First-principles data

We ran PBE+D3(BJ) on Br2Cl3F3 (Cm) (-1.2% uniaxial strain parallel to [010]) and found that its longest Br bond length in the first coordination shell is 2.207 Å and its mean ε_trans is 0.060 %.